r2SCAN+rVV10 gives the reaction Mo(PhEt)2 → Mo(PhEt)* + PhEt (Mo(PhEt)2 = bis(ethylbenzene)molybdenum) on bare amorphous HfO2 (1.19 nm² cell) (remark: an unconfirmed saddle; one patch of a glass that a learned potential made) a Bader charge of the reacting O atom at the transition state of -1.32 e and a Bader charge of the reacting Mo atom at the transition state of 1.21 e. r2SCAN+rVV10 gives Mo(CO)6 adsorbed on a full inhibitor layer of methanethiol (bound by MeSH → CH3S* + ½ H2; 6.2 per nm²) on bare TiN(100) surface (simulation cell cross-section 1.78 nm²) (remark: not checked against measurements) a molecular adsorption energy (negative if bound) of -0.42 eV. transition-state theory on ωB97M-V//r2SCAN+rVV10 gives the reaction Si-H* + Hf(MeCp)2Me(OMe) → Si-OMe* + HfH(MeCp)2Me (Hf(MeCp)2Me(OMe) = methoxo(methyl)bis(methylcyclopentadienyl)hafnium) on α-cristobalite SiO2(101) with a surface Si-H density of 4.9 nm⁻² (1.63 nm² surface unit cell, gas-phase pressure of 10 Pa) (remark: r2SCAN+rVV10 missed its lab check on sticking probabilities; a lower path may exist) a log10 of the net rate per site in s⁻¹, ignoring competing reactions (150 °C) of -9.4, a log10 of the net rate per site in s⁻¹, ignoring competing reactions (250 °C) of -8.5, a log10 of the net rate per site in s⁻¹, ignoring competing reactions (350 °C) of -7.8 and a log10 of the net rate per site in s⁻¹, ignoring competing reactions (450 °C) of -7.3. transition-state theory on rev-vdW-DF2//r2SCAN+rVV10 predicts that the reaction Hf(NMe2)4 → C8H23HfN4* + H* (by C-H scission; Hf(NMe2)4 = tetrakis(dimethylamido)hafnium) at a full inhibitor layer of tris(dimethylamino)(methyl)silane (bound by SiMe(NMe2)3 → SiC5H15N2* + C2H6N*; 1.3 per nm²) on bare W(110) (1.48 nm² cell, gas at 10 Pa) (remark: not checked against measurements; an unconfirmed saddle; the inhibitors move aside, over an unknown barrier; with estimated vibrations) has a Arrhenius activation energy of the reaction from the adsorbed state (250 °C) of 1.67 eV, a log10 of the rate constant of the reaction from the adsorbed state in s⁻¹ (250 °C) of -7.5 and a log10 of the reaction probability per collision (250 °C) of -20.0.